tantalum diffusion along the (11-23)[1-100] symmetric tilt grain boundary in hexagonal close-packed ruthenium by PBEsol (remark: the same calculation in r2SCAN missed its lab check) -> migration barrier of the Ta_Ru–V_Ru complex in the [1-100] direction 1.97 eV, migration barrier of the Ta_Ru–V_Ru complex in the [11-2-2] direction 1.97 eV